{"formula": "O8Pd4Sr", "sg": "R-3m", "xc": "r2SCAN shifted to the HSE06 gap", "refractive index at 589 nm (across c)": 2.88, "refractive index at 589 nm (along c)": 2.24}